First-principles data

With r2SCAN, we obtain for tetragonal Al5CuPdBa (No. 99) a modulus of rigidity of 41 GPa and an E of 104 GPa. With r2SCAN, we obtain for orthorhombic AlYO3 (No. 62) (element: O, hole: whole) a first peak position above the first inflection point of 2.1 eV.